Computed values

Ti$_{3}$GaC (Pm$\bar{3}$m), neutral vacant C site, periodic cell with 40 atoms | HSE06 | density of states within about 0.4 eV of the Fermi level 0.495 states/eV per atom
Li2RaSnSe4 (I-42m) | TASK | hole mass (harmonic mean over directions) 0.903 m_e
In$_{2}$Ga$_{2}$Se$_{5}$Te (P1), neutral In interstitial, 30-atom cell, μ$_{i}$ = μ$_{i}$(pure element) | PBEsol+D3(BJ) (remark: doubtful: it includes the strain energy of another functional's geometry) | defect formation energy 0.37 eV
BaSrTl$_{4}$S$_{4}$ (P2/m) | LDA | calculated band gap 1.40 eV
Rh$_{5}$Si$_{3}$ (010) surface (Pbam), 15.2 Å slab | r²SCAN | mean distance to the nearest neighbour 2.364 Å | distance between the film's outermost nuclei 14.36 Å | shortest distance between two atoms 2.299 Å
RbLi₂F₃ (Immm, orthorhombic), (100) facet, 5.8 Å film | GGA-PBEsol | surface energy 0.42 J/m2
K$_{2}$Ba$_{2}$Hg$_{2}$BiSb (P$\bar{4}$m2) | GGA-PBEsol | hole mass (harmonic mean over directions) 0.277 m_e | energy of mixing from KBaHgBi and KBaHgSb in the F-43m structure 0.101 meV/atom
Nb2Ni3Al (P63/mmc) | r2SCAN+rVV10 | density of states within about 0.4 eV of the Fermi level 1.220 states/eV per atom